Calculated properties

| formula | space group | method | result |
|---|---|---|---|
| monoclinic I<sub>8</sub>Pb<sub>3</sub>Rb<sub>2</sub> | C2/m, No. 12 | r2SCAN+rVV10 | V<sub>zz</sub> at the Rb nucleus -2.23 ×10²¹ V/m²; asymmetry parameter of the electric field gradient at Rb 0.03; magnitude of e²qQ/h at the Rb site 7.20 MHz; highest Rb NQR frequency 3.60 MHz |
| monoclinic O<sub>3</sub>SSr | P2<sub>1</sub>/m, No. 11 | r2SCAN meta-GGA | V<sub>zz</sub> at the Sr nucleus -3.34 ×10²¹ V/m²; asymmetry parameter of the electric field gradient at Sr 0.14; magnitude of e²qQ/h at the Sr site 24.7 MHz; highest Sr NQR frequency 4.10 MHz; V<sub>zz</sub> at the S nucleus -20.4 ×10²¹ V/m²; asymmetry parameter of the electric field gradient at S 0.01 |
| orthorhombic Ge<sub>2</sub>V | Fddd, No. 70 | r2SCAN meta-GGA | V<sub>zz</sub> at the V nucleus -4.69 ×10²¹ V/m²; asymmetry parameter of the electric field gradient at V 0.30; magnitude of e²qQ/h at the V site 5.90 MHz; highest V NQR frequency 1.25 MHz |
| Cs2H2Te | C2/c | r2SCAN+rVV10 | V<sub>zz</sub> at the Cs nucleus 2.01 ×10²¹ V/m²; asymmetry parameter of the electric field gradient at Cs 0.01; magnitude of e²qQ/h at the Cs site 0.167 MHz; highest Cs NQR frequency 0.036 MHz; V<sub>zz</sub> at the H nucleus 3.10 ×10²¹ V/m²; asymmetry parameter of the electric field gradient at H 0.00 |
| orthorhombic Co<sub>3</sub>CuY<sub>3</sub> | Cmcm, No. 63 | r2SCAN meta-GGA | V<sub>zz</sub> at the Cu nucleus -5.31 ×10²¹ V/m²; asymmetry parameter of the electric field gradient at Cu 0.38; magnitude of e²qQ/h at the Cu site 28.3 MHz; highest Cu NQR frequency 14.5 MHz |
| orthorhombic As<sub>2</sub>CaNa<sub>2</sub>Sn | Pmc2<sub>1</sub>, No. 26 | r2SCAN+rVV10 | V<sub>zz</sub> at the Ca nucleus 2.53 ×10²¹ V/m²; asymmetry parameter of the electric field gradient at Ca 0.23; magnitude of e²qQ/h at the Ca site 2.49 MHz; highest Ca NQR frequency 0.532 MHz; V<sub>zz</sub> at the Sn nucleus -14.1 ×10²¹ V/m²; asymmetry parameter of the electric field gradient at Sn 0.32 |
| trigonal O<sub>6</sub>SrTeTi | P-31c, No. 163 | r2SCAN meta-GGA | V<sub>zz</sub> at the Sr nucleus -3.41 ×10²¹ V/m²; asymmetry parameter of the electric field gradient at Sr 0.00; magnitude of e²qQ/h at the Sr site 25.2 MHz; highest Sr NQR frequency 4.19 MHz; V<sub>zz</sub> at the Ti nucleus 1.65 ×10²¹ V/m²; asymmetry parameter of the electric field gradient at Ti 0.00 |
| monoclinic Ca<sub>2</sub>PPd<sub>6</sub> | C2/m, No. 12 | r2SCAN meta-GGA | V<sub>zz</sub> at the Ca nucleus 0.71 ×10²¹ V/m²; asymmetry parameter of the electric field gradient at Ca 0.60; magnitude of e²qQ/h at the Ca site 0.702 MHz; highest Ca NQR frequency 0.145 MHz; V<sub>zz</sub> at the P nucleus -3.38 ×10²¹ V/m²; asymmetry parameter of the electric field gradient at P 0.60 |
| monoclinic GaGeY | Cc, No. 9 | r2SCAN meta-GGA | V<sub>zz</sub> at the Ge nucleus -4.72 ×10²¹ V/m²; asymmetry parameter of the electric field gradient at Ge 0.65; magnitude of e²qQ/h at the Ge site 22.4 MHz; highest Ge NQR frequency 3.60 MHz |
| orthorhombic CdO<sub>7</sub>SbTiYb | Imma, No. 74 | r2SCAN meta-GGA | V<sub>zz</sub> at the Sb nucleus 7.31 ×10²¹ V/m²; asymmetry parameter of the electric field gradient at Sb 0.75; magnitude of e²qQ/h at the Sb site 96.0 MHz; highest Sb NQR frequency 26.4 MHz |
| triclinic C<sub>20</sub>H<sub>40</sub>Cl<sub>2</sub>CoN<sub>8</sub>O<sub>6</sub> | P-1, No. 2 | r2SCAN+rVV10 | V<sub>zz</sub> at the Co nucleus 13.6 ×10²¹ V/m²; asymmetry parameter of the electric field gradient at Co 0.46; magnitude of e²qQ/h at the Co site 138 MHz; highest Co NQR frequency 28.9 MHz; V<sub>zz</sub> at the Cl nucleus 1.30 ×10²¹ V/m²; asymmetry parameter of the electric field gradient at Cl 0.64 |
| Ba4Pu3MoO12 | P-1 | r2SCAN+U | V<sub>zz</sub> at the Mo nucleus -9.71 ×10²¹ V/m²; asymmetry parameter of the electric field gradient at Mo 0.20; magnitude of e²qQ/h at the Mo site 5.16 MHz; highest Mo NQR frequency 1.54 MHz |
| hexagonal Ba<sub>2</sub>Sr<sub>3</sub>Zn<sub>7</sub> | P-62m, No. 189 | r2SCAN meta-GGA | V<sub>zz</sub> at the Ba nucleus 5.49 ×10²¹ V/m²; asymmetry parameter of the electric field gradient at Ba 0.00; magnitude of e²qQ/h at the Ba site 31.3 MHz; highest Ba NQR frequency 15.7 MHz; V<sub>zz</sub> at the Sr nucleus -4.03 ×10²¹ V/m²; asymmetry parameter of the electric field gradient at Sr 0.63 |
| InBi | P63mc | r2SCAN+rVV10 | V<sub>zz</sub> at the In nucleus 0.42 ×10²¹ V/m²; asymmetry parameter of the electric field gradient at In 0.00; magnitude of e²qQ/h at the In site 7.77 MHz; highest In NQR frequency 1.30 MHz; V<sub>zz</sub> at the Bi nucleus 1.93 ×10²¹ V/m²; asymmetry parameter of the electric field gradient at Bi 0.00 |
| monoclinic Ag<sub>2</sub>CeCs<sub>2</sub>S<sub>4</sub> | C2/m, No. 12 | r2SCAN+rVV10 | V<sub>zz</sub> at the Cs nucleus -7.92 ×10²¹ V/m²; asymmetry parameter of the electric field gradient at Cs 0.14; magnitude of e²qQ/h at the Cs site 0.656 MHz; highest Cs NQR frequency 0.140 MHz; V<sub>zz</sub> at the Ag nucleus 1.72 ×10²¹ V/m²; asymmetry parameter of the electric field gradient at Ag 0.96 |
| RbCuCl3 | C2/c | r2SCAN+U+rVV10 | V<sub>zz</sub> at the Rb nucleus 2.78 ×10²¹ V/m²; asymmetry parameter of the electric field gradient at Rb 0.57; magnitude of e²qQ/h at the Rb site 8.97 MHz; highest Rb NQR frequency 4.72 MHz |
| rhombohedral Cl<sub>8</sub>Co<sub>2</sub>RbSb | R-3, No. 148 | r2SCAN+U+rVV10 | V<sub>zz</sub> at the Rb nucleus 1.69 ×10²¹ V/m²; asymmetry parameter of the electric field gradient at Rb 0.00; magnitude of e²qQ/h at the Rb site 5.45 MHz; highest Rb NQR frequency 2.72 MHz; V<sub>zz</sub> at the Co nucleus 0.87 ×10²¹ V/m²; asymmetry parameter of the electric field gradient at Co 0.00 |
| tetragonal GePd<sub>8</sub> | I4/mmm, No. 139 | r2SCAN meta-GGA | V<sub>zz</sub> at the Ge nucleus 0.74 ×10²¹ V/m²; asymmetry parameter of the electric field gradient at Ge 0.00; magnitude of e²qQ/h at the Ge site 3.52 MHz; highest Ge NQR frequency 0.587 MHz |
| Sm2Co17H3 | R-3m | r2SCAN meta-GGA | V<sub>zz</sub> at the H nucleus -0.15 ×10²¹ V/m²; asymmetry parameter of the electric field gradient at H 0.37; magnitude of e²qQ/h at the H site 0.011 MHz; highest H NQR frequency 0.009 MHz |
| Y2RhAl8 | P4/mmm | r2SCAN meta-GGA | V<sub>zz</sub> at the Y nucleus -0.42 ×10²¹ V/m²; asymmetry parameter of the electric field gradient at Y 0.00; V<sub>zz</sub> at the Rh nucleus -0.51 ×10²¹ V/m²; asymmetry parameter of the electric field gradient at Rh 0.00 |
| tetragonal AlAuFe<sub>2</sub> | I4/mmm, No. 139 | r2SCAN meta-GGA | V<sub>zz</sub> at the Fe nucleus 3.78 ×10²¹ V/m²; asymmetry parameter of the electric field gradient at Fe 0.00; V<sub>zz</sub> at the Al nucleus -0.66 ×10²¹ V/m²; asymmetry parameter of the electric field gradient at Al 0.00; magnitude of e²qQ/h at the Al site 2.33 MHz; highest Al NQR frequency 0.698 MHz |
| FeRu | P4/mmm | r2SCAN meta-GGA | V<sub>zz</sub> at the Fe nucleus -0.18 ×10²¹ V/m²; asymmetry parameter of the electric field gradient at Fe 0.00; V<sub>zz</sub> at the Ru nucleus 3.36 ×10²¹ V/m²; asymmetry parameter of the electric field gradient at Ru 0.00; magnitude of e²qQ/h at the Ru site 37.3 MHz; highest Ru NQR frequency 11.2 MHz |
| TlInICl | R3m | r2SCAN+rVV10 | V<sub>zz</sub> at the I nucleus 5.57 ×10²¹ V/m²; asymmetry parameter of the electric field gradient at I 0.00; magnitude of e²qQ/h at the I site 92.6 MHz; highest I NQR frequency 27.8 MHz; V<sub>zz</sub> at the Cl nucleus -0.128 ×10²¹ V/m²; asymmetry parameter of the electric field gradient at Cl 0.00 |
| HfV2Pd9 | I4/mmm | r2SCAN meta-GGA | V<sub>zz</sub> at the Hf nucleus -8.04 ×10²¹ V/m²; asymmetry parameter of the electric field gradient at Hf 0.07; magnitude of e²qQ/h at the Hf site 655 MHz; highest Hf NQR frequency 140 MHz; V<sub>zz</sub> at the V nucleus 1.85 ×10²¹ V/m²; asymmetry parameter of the electric field gradient at V 0.21 |
| monoclinic Nb<sub>2</sub>Pd<sub>8</sub>Ta | C2/m, No. 12 | r2SCAN meta-GGA | V<sub>zz</sub> at the Ta nucleus -6.84 ×10²¹ V/m²; asymmetry parameter of the electric field gradient at Ta 0.28; magnitude of e²qQ/h at the Ta site 525 MHz; highest Ta NQR frequency 112 MHz; V<sub>zz</sub> at the Nb nucleus 1.90 ×10²¹ V/m²; asymmetry parameter of the electric field gradient at Nb 0.14 |
| K2AgP | Cmcm | r2SCAN+rVV10 | V<sub>zz</sub> at the K nucleus -1.28 ×10²¹ V/m²; asymmetry parameter of the electric field gradient at K 0.10; magnitude of e²qQ/h at the K site 1.86 MHz; highest K NQR frequency 0.931 MHz; V<sub>zz</sub> at the Ag nucleus -22.8 ×10²¹ V/m²; asymmetry parameter of the electric field gradient at Ag 0.19 |
| orthorhombic C<sub>2</sub>I<sub>3</sub>N<sub>2</sub>Rb | Pmmn, No. 59 | r2SCAN+rVV10 | V<sub>zz</sub> at the Rb nucleus 2.91 ×10²¹ V/m²; asymmetry parameter of the electric field gradient at Rb 0.50; magnitude of e²qQ/h at the Rb site 9.38 MHz; highest Rb NQR frequency 4.88 MHz; V<sub>zz</sub> at the C nucleus -3.24 ×10²¹ V/m²; asymmetry parameter of the electric field gradient at C 0.10 |
| trigonal Cl<sub>6</sub>LiPbV | P312, No. 149 | r2SCAN+U | V<sub>zz</sub> at the Li nucleus 0.007 ×10²¹ V/m²; asymmetry parameter of the electric field gradient at Li 0.00; magnitude of e²qQ/h at the Li site 0.0068 MHz; highest Li NQR frequency 0.0034 MHz; V<sub>zz</sub> at the Pb nucleus -4.38 ×10²¹ V/m²; asymmetry parameter of the electric field gradient at Pb 0.00 |
| NaLaSn2Se4 | P2/m | r2SCAN+rVV10 | V<sub>zz</sub> at the Na nucleus -0.053 ×10²¹ V/m²; asymmetry parameter of the electric field gradient at Na 0.98; magnitude of e²qQ/h at the Na site 0.133 MHz; highest Na NQR frequency 0.076 MHz; V<sub>zz</sub> at the La nucleus -4.64 ×10²¹ V/m²; asymmetry parameter of the electric field gradient at La 0.26 |
| monoclinic Ba<sub>3</sub>O<sub>6</sub>Ru | P2<sub>1</sub>/c, No. 14 | r2SCAN meta-GGA | V<sub>zz</sub> at the Ru nucleus -11.1 ×10²¹ V/m²; asymmetry parameter of the electric field gradient at Ru 0.05; magnitude of e²qQ/h at the Ru site 124 MHz; highest Ru NQR frequency 37.1 MHz |
| SrHgCdF6 | P-31c | r2SCAN meta-GGA | V<sub>zz</sub> at the F nucleus -6.10 ×10²¹ V/m²; asymmetry parameter of the electric field gradient at F 0.47 |
| monoclinic Cl<sub>4</sub>GdRb | P2/c, No. 13 | r2SCAN+rVV10 | V<sub>zz</sub> at the Rb nucleus -1.52 ×10²¹ V/m²; asymmetry parameter of the electric field gradient at Rb 0.92; magnitude of e²qQ/h at the Rb site 4.89 MHz; highest Rb NQR frequency 2.77 MHz; V<sub>zz</sub> at the Gd nucleus 9.23 ×10²¹ V/m²; asymmetry parameter of the electric field gradient at Gd 0.87 |